Simulation summary

[RPBE on rescaled rev-vdW-DF2 geometries] Ga substituting for one Co atom at a depth of 4.3 Å in Co/Si-terminated CoSi(100) (remark: the same calculation in rev-vdW-DF2 missed its lab check on pure metals; the clean slab may be magnetic): energy to replace one cobalt atom with gallium, referred to gaseous GaH3 less 3/2 H2 and to ferromagnetic solid cobalt = 1.32 eV
[transition-state theory on rev-vdW-DF2//r²SCAN+rVV10] a-HfO2 slab with 6.7 surface OH per nm², reaction O-H* + Hf(MeCp)2Me2 → O-Hf(MeCp)Me2* + MeCpH (Hf(MeCp)2Me2 = dimethylbis(methylcyclopentadienyl)hafnium) at a full inhibitor layer of butanethiol (bound by BuSH + OH* → C4H9S* + H2O; 3.3 per nm²), less one molecule per cell,, 1.19 nm² cell, gas at 10 Pa (remark: not checked against measurements; an unconfirmed saddle; one patch of a glass that a learned potential made; with estimated vibrations): base-10 logarithm of the unimolecular rate constant from the adsorbed state in s⁻¹ at 250 °C = -1.0
[RPBE-D3//r²SCAN+rVV10] atomic H adsorbed on GaN(10-10), with one OH on each top Ga and one H on each top N, coverage 1.01 per nm² (remark: not checked against measurements; a self-trapped state could be lower; the gap nearly closes, so it's sensitive to the cell and method): adsorption energy, defined as E(adsorbate/surface) − E(surface) − E(free adsorbate) = -0.78 eV, adsorption energy E_ads, with ½ E(H2) as the adsorbate reference = 1.51 eV
[LC-ωPBE + transition-state theory with a kT/h prefactor] three-Ga-backed As dangling-bond trap near the HfO2-on-GaAs(110) interface, 1.3 Å into the GaAs from interface 1, the upper (110) face of GaAs against HfO2, total charge 0, reaction: As• + H2 → As-H + H (remark: one path at one site in one model; the released atom ends up bonded, not free; an end point may not be fully relaxed; not checked against measurements): log10 k_−1 (k_−1 in s⁻¹, reverse step, ZPE-corrected) at 125 °C = 10.9, log10 k_−1 (k_−1 in s⁻¹, reverse step, ZPE-corrected) at 400 °C = 11.9
[ωB97M-V//r²SCAN+rVV10] fluorinated hexagonal wurtzite (P6_3mc) ZnO(10-10) with 11.9 F/nm², reaction Zn* + 2 F* + 2 SiI4(g) → Zn vacancy + ZnI2(g) + 2 SiFI3(g) at a top Zn atom (originally bonded to 4 F and 1 O), 1.34 nm² cell (remark: r2SCAN+rVV10 missed its lab check on which materials etch; the surface is metastable, as it has a lower form): ΔE_rxn per atom removed (overall reaction) = -0.35 eV
[PBEsol + defect scattering theory] Al3Nb [I4/mmm], Mg on Nb's site, D022 structure (remark: not checked against measurements; only the initial slope, as a whole at.% may add far less; may not be converged with the cell's size): Δρ0,avg/c in the dilute limit = 132 μΩ cm per at.%
[r²SCAN] a-InGaZnO (In:Ga:Zn = 1:1:4), O atom (bonded to 2 Ga and 1 Zn; 3.14 Å from the defect) at an O vacancy holding two H (charge +2; as one H on metal and a hydroxyl; the missing O was bonded to 1 In and 3 Zn; nearest metals Zn at 1.9 Å, Zn at 2.0 Å, Zn at 2.4 Å, In at 2.6 Å and Ga at 3.1 Å) (remark: such values missed their lab check; a learned potential made the glass): ¹⁷O C_Q = 5.53 MHz, EFG tensor asymmetry = 0.55
[r²SCAN+rVV10//rev-vdW-DF2] Si3H8 on MnP-type RhSi(011), Si-terminated, in the b < a < c axis setting (remark: the same calculation in rev-vdW-DF2 missed its lab check; some starts fell apart, so it may be short-lived): energy of adsorption (negative = exothermic) = -1.34 eV, formation energy relative to SiH4(g) and H2(g) = -1.16 eV
[ωB97M-V//r²SCAN+rVV10] amorphous Al2O3 with 7.2 OH per nm², reaction [C6H13S]* + MoO2Cl2 → Cl* + [C6H13S]MoO2Cl at a full inhibitor layer of hexanethiol (bound by HexSH + OH* → C6H13S* + H2O; 4.5 per nm²), 1.11 nm² cell (remark: not checked against measurements; from a constrained structure, not a true saddle; one patch of a glass that a learned potential made; the slab has a lower form): TS energy relative to separated reactants = -0.14 eV, energy barrier with respect to the adsorbed state = 0.40 eV
[r²SCAN] amorphous indium gallium oxide with an atomic In:Ga ratio of 2:1, In atom (bonded to 6 O; 3.89 Å from the defect) at an O vacancy holding one H (charge -1; as H on metal; the missing O was bonded to 2 In and 1 Ga; nearest metals In at 1.8 Å, In at 2.2 Å, Ga at 2.9 Å, Ga at 3.2 Å and Ga at 3.2 Å) (remark: not checked against measurements; a learned potential made the glass; it may ionize in a larger cell; metals trap two of the electrons, and in HSE06 such forms are almost never as stable as charge +1; without the cell's charged background, about 0.2 eV higher per unit of positive charge; with the core hole its sign may differ): In 1s binding energy shift without final-state effects, relative to the In average in the defect-free film = -0.25 eV, ΔEB(In 1s, initial state) with respect to the same site in the defect-free cell = 0.12 eV
[r²SCAN ΔSCF on r²SCAN+rVV10 geometries] β-Si3N4(0001) with 6.0 NH2 and 6.0 NH per nm², N atom (in C8H24N4Ta; bonded to 2 C and Ta; accepting an H bond from N; one of 4 alike) of the adsorbed product of the step N-H* + Ta(NMe2)5 → N-Ta(NMe2)4* + HNMe2, coverage 0.67 per nm² (remark: not checked against measurements; the product may have lower forms): core-level N 1s binding-energy shift (relative to N bonded to 2 C and Ta in gaseous Ta(NMe2)5, the mean over its unlike such atoms) = -1.22 eV, initial-state part of the N 1s shift (relative to N bonded to 2 C and Ta in gaseous Ta(NMe2)5, the mean over its unlike such atoms) = -0.37 eV, final-state (screening) part of the N 1s shift (relative to N bonded to 2 C and Ta in gaseous Ta(NMe2)5, the mean over its unlike such atoms) = -0.85 eV
[HSE] wurtzite cadmium selenide [P6_3mc, #186], point defect F(i) (remark: a lower state may be missing; this method missed its lab check): upper limit of the stable charge-state range = 1 e, lowest stable defect charge state = -1 e
[r²SCAN+rVV10] Pca2₁ HfO2 with 25% Ce on the cation sites, stress-free, one quasi-random Hf24Ce8O64 cell, uniform polarization reversal through the tetragonal structure (remark: the tetragonal structure is distorted): mean anion displacement relative to the cations = 0.474 Å, path-averaged dynamical charge of the anion = -1.92 e
[ωB97X-D3(BJ)] gaseous P2H4, name: diphosphane: bond length between P and H = 1.414 Å, P–P separation = 2.198 Å
[HSE06 + transition-state theory with a kT/h prefactor] near-interface Si dangling bond with two C and one N back-bonds at nitrided SiO2 on 4H-SiC(11-20), 0.6 Å into the 4H-SiC from interface 2, total charge +1, reaction: Si-H + H on an anion → bare Si + H2 (remark: one path at one site in one model; this method missed its lab check): log10 k_−1 (k_−1 in s⁻¹, reverse step, ZPE-corrected) at 125 °C = 8.7, log10 k_−1 (k_−1 in s⁻¹, reverse step, ZPE-corrected) at 400 °C = 10.6
[rev-vdW-DF2] α-quartz SiO2(0001) with 9.7 geminal silanols per nm², ordered monolayer of the silanetriol C4H12O3Si (O-H* + R-Si(OH)3 → O-Si(OH)2R* + H2O, R = butyl) (remark: this kind of calculation missed its lab check; the silanes aren't cross-linked; at one density or more, includes a rearrangement of the surface): most favorable packing density by energy per molecule (3.25 or 4.87) = 4.87 molecules/nm²